Computed values

formula  space group  case  functional  remark  result
wurtzite AlN  -  Sc-H pair (Sc$_\text{Al}$–H$_\text{i}$), total spin moment of 1 μB in the 0 charge state and 0 μB in the -1 charge state  DD-r2SCAN  one charge is never the lowest (negative U); such values missed their lab check  PL band width W(0 K) for electron capture by the 0 state 0.78 eV; PL FWHM (0 K, hole capture, initial charge -1) 0.60 eV
monoclinic HfO$_{2}$  P2$_{1}$/c  C-Si pair (C$_\text{O}$–Si$_\text{Hf}$), 4-coordinate O site, mean O–Hf bond length 2.20 Å, spin-only moments 1 μB (charge -1) and 0 μB (charge -2)  DD-r2SCAN  one charge is never the lowest (negative U); the host also self-traps holes; such values missed their lab check  PL FWHM (0 K, hole capture, initial charge -2) 0.52 eV
4H-SiC  P63mc  O on C's site next to a vacancy of C, on the hexagonal site of C and the quasi-cubic site of C, net spin 0 μB at charge 0 and 1 μB at charge -1, in a metastable form at charge 0  DD-r2SCAN  such values missed their lab check  PL FWHM (0 K, hole capture, initial charge -1) 0.39 eV
rutile TiO$_{2}$  -  Pt substituting for Ti, total spin moment of 1 μB in the -1 charge state and 0 μB in the -2 charge state  HISS  the spin is unsure; a lower electronic state was found; depends on the cell's size; the host also self-traps holes; such values missed their lab check  PL FWHM (0 K, hole capture, initial charge -2) 0.49 eV
ordered Hf$_{0.5}$Zr$_{0.5}$O$_{2}$  Pc  N substituting for O, on the O sublattice with 2 Hf and 1 Zr neighbours, average bond length 2.11 Å, total magnetization 1 μB for q = +2 and 0 μB for q = +1, in a metastable structure at q = +1  HSE06  such values missed their lab check  PL band width W(0 K) for electron capture by the +2 state 0.55 eV
beta-Ga2O3  C2/m  Zn on Ga's site, on the Ga site with 4 O neighbours at a mean 1.84 Å, net spin 2 μB at charge +1 and 1 μB at charge 0, in a metastable form at charge 0  HISS  such values missed their lab check  PL band width W(0 K) for electron capture by the +1 state 0.61 eV
diamond cubic Si  Fd$\bar{3}$m  Bi-C pair (Bi$_\text{Si}$–C$_\text{Si}$), total spin moment of 0 μB in the +1 charge state and 1 μB in the 0 charge state  HSE06  such values missed their lab check  PL band width W(0 K) for electron capture by the +1 state 0.12 eV; PL FWHM (0 K, hole capture, initial charge 0) 0.24 eV
alpha-quartz SiO$_{2}$  P3$_{2}$21  F-vacancy pair (F$_\text{O}$–Vac$_\text{O}$), spin magnetic moments of 1 and 0 μB in charge states +2 and +1, respectively, metastable in charge state +2  DD-r2SCAN  one charge is never the lowest (negative U); the pair isn't bound at some charges; such values missed their lab check  PL band width W(0 K) for electron capture by the +2 state 0.76 eV